DFT results

| Crystal | Symmetry | Case | Method | Total magnetic moment change ΔM upon vacancy formation [μB] |
|---|---|---|---|---|
| Hf2 O12 Pb1 Sc4 | P1 | neutral O monovacancy (V_O) | DFT-r2SCAN | 0.00 |